Calculated properties

Compound & Symmetry & Case & Method & Remark & Result \\
\hline
orthorhombic lead hafnate & Ima2 & - & PBEsol & - & mean electronic dielectric constant ε_∞ 5.718; direction-averaged n(0) 2.391 \\
monoclinic HgSb2Se2Cl2 & C2/m & +1.6% (001) biaxial strain & PBEsol & doubtful & mean electronic dielectric constant ε_∞ 11.23; direction-averaged n(0) 3.351 \\
tetragonal TiCs2IBr4Cl & I4mm & - & PBEsol & doubtful & mean electronic dielectric constant ε_∞ 4.318; direction-averaged n(0) 2.078 \\
trigonal Ti3HfSi2C6 & P3m1 & +0.75% (0001) biaxial strain & PBEsol & doubtful & mean electronic dielectric constant ε_∞ 16.63; direction-averaged n(0) 4.078 \\
tetragonal RbHCl2 & I4/mcm & - & LDA & - & mean electronic dielectric constant ε_∞ 2.552; direction-averaged n(0) 1.597; birefringence (n_e − n_o) -0.118 \\
Li2MgHfSe4 & P2/m & - & PBEsol & doubtful & mean electronic dielectric constant ε_∞ 8.602; direction-averaged n(0) 2.933 \\
triclinic AlInCu2SeS3 & P1 & - & PBEsol & doubtful & mean electronic dielectric constant ε_∞ 8.930; direction-averaged n(0) 2.988 \\
tetragonal GeSi6C7 & I-4m2 & - & PBEsol & doubtful & mean electronic dielectric constant ε_∞ 7.195; orientation-averaged phonon thermal conductivity at 300 K 206.8 W/mK; lattice thermal conductivity perpendicular to the c axis at 300 K 257.1 W/mK; isotopically pure lattice thermal conductivity κ_pure at 300 K, averaged over x, y and z 257.4 W/mK; direction-averaged n(0) 2.682 \\
triclinic Hg2SiSeS3 & P1 & - & r2SCAN & - & mean electronic dielectric constant ε_∞ 7.140; direction-averaged n(0) 2.672 \\
tetragonal Tl2GeCl5Br & I4mm & - & PBEsol & - & mean electronic dielectric constant ε_∞ 4.478; direction-averaged n(0) 2.116 \\
rhombohedral LaLiNaCsI6 & R3 & - & PBEsol & - & mean electronic dielectric constant ε_∞ 3.797; direction-averaged n(0) 1.949; birefringence (n_e − n_o) -0.031 \\
orthorhombic ordered Ba0.5Sr0.5O2 & Cmmm & - & r²SCAN+D3(BJ) & - & mean electronic dielectric constant ε_∞ 3.236; direction-averaged n(0) 1.799 \\
K6O2Se & P-31m & - & PBEsol & doubtful & mean electronic dielectric constant ε_∞ 3.456; direction-averaged n(0) 1.859 \\
rhombohedral LuNaPo2 & R-3m & uniaxially strained by +2.4% along [11-20], zero transverse strain & PBEsol & doubtful & mean electronic dielectric constant ε_∞ 9.368; direction-averaged n(0) 3.061 \\
Rb2HfBr6 & I4/m & - & PBEsol & - & mean electronic dielectric constant ε_∞ 3.509; direction-averaged n(0) 1.873; birefringence (n_e − n_o) -0.002 \\
Zn2Si2Sb3As & C2 & - & r2SCAN & doubtful & mean electronic dielectric constant ε_∞ 13.80; direction-averaged n(0) 3.716 \\
Sr6Sb2AsBr3 & C2/m & - & PBEsol & doubtful & mean electronic dielectric constant ε_∞ 6.551; direction-averaged n(0) 2.559 \\
tetragonal Ba2HFBr2 & P-4m2 & - & LDA & - & mean electronic dielectric constant ε_∞ 3.707; direction-averaged n(0) 1.925; birefringence (n_e − n_o) -0.005 \\
chalcopyrite silver aluminum telluride & - & -0.8% [110] uniaxial strain & PBEsol & doubtful & mean electronic dielectric constant ε_∞ 9.135; direction-averaged n(0) 3.022 \\
monoclinic ScGaInAsS3 & Cm & - & r²SCAN+D3(BJ)-ATM & doubtful & mean electronic dielectric constant ε_∞ 6.284; direction-averaged n(0) 2.507 \\
tetragonal MgSrO2 & I41/amd & - & PBEsol & - & mean electronic dielectric constant ε_∞ 3.796; direction-averaged n(0) 1.948; birefringence (n_e − n_o) -0.054 \\
trigonal AlHgSI & P3m1 & - & r2SCAN & doubtful: differences from other cells or methods may come from unequal k-meshes, smearings or other settings & mean electronic dielectric constant ε_∞ 4.998 \\
Li2Zn2AsP & Cm & +2.4% uniaxial strain along [100], other dimensions held & PBEsol & doubtful & mean electronic dielectric constant ε_∞ 12.82; direction-averaged n(0) 3.580 \\
ScAlB2N4 & Pm & - & AM05 & - & mean electronic dielectric constant ε_∞ 6.098; direction-averaged n(0) 2.469 \\